Q: What does optB88-vdW//r2SCAN+rVV10 give for the reaction Ti(NMe2)4 → Ti(NMe2)3* + NMe2* (Ti(NMe2)4 = tetrakis(dimethylamido)titanium) at a full inhibitor layer of acetylacetone (enol) (bound by Hacac → C5H7O2* + ½ H2; 2.5 per nm²) on bare Ru(0001) slab (1.57 nm² surface unit cell) (remark: not checked against measurements; the inhibitors move aside, over an unknown barrier)?
A: The energy change of reaction from isolated reactants to adsorbed products is 0.32 eV.

Task: estimate the rev-vdW-DF2 result for the reaction MoCp2Cl* → MoCp2* + Cl* on Mo(110) (remark: this method puts whole depositions too far uphill).
Answer: ΔE of reaction with adsorbates at infinite separation -0.26 eV